First-principles data

Q: What does DFT (r2SCAN) give for monoclinic Ta6C5 (space group No. 12)?
A: The mean distance from the Ta site to its 5 nearest neighbours is 2.208 Å.